1. rock-salt BaS: DFT-PBEsol electron effective mass 0.42 m_e
2. diamond (C), +2% biaxial strain in the (001) plane, other dimensions held: DFT (LDA) electron effective mass 0.40 m_e [experimental value: unstrained C (diamond, Fd-3m): electron mass = 0.386 m_e (single crystal, conductivity, time-resolved cyclotron resonance)]
3. antifluorite Rb2Se: DFT-PBEsol electron effective mass 0.31 m_e
4. 2H-SiGe, -0.8% biaxial strain in the (0001) plane: GLLB-SC (remark: doubtful) electron effective mass 0.27 m_e
5. cubic perovskite CsCdBr3: SCAN electron effective mass 0.18 m_e
6. MgHgS2 (P-4m2): RPBE+SOC electron effective mass 0.17 m_e
7. Mg2SiGeO6 (R3): DFT-PBEsol electron effective mass 0.40 m_e
8. InGa2AlAs4 (P-4m2): PBE+D4 electron effective mass 0.03 m_e